Simulation summary

| Crystal | System | Method | Remark | Computed ΔEg (undoped host, same hole density, jellium background) [eV] | Optical mass m_opt with the acceptors replaced by host atoms and jellium at the same hole count [m₀] | Unscreened plasma energy of the undoped host at the same hole concentration with a jellium background [eV] |
|---|---|---|---|---|---|---|
| BAs (F-43m) with C on 3.12% of the As sites (1.1×10²¹ cm⁻³) | periodic array of neutral dopants, at the undoped r2SCAN lattice, no spin-orbit coupling | r2SCAN | the same calculation in HSE06 missed its lab check | 0.019 | 0.348 | 2.13 |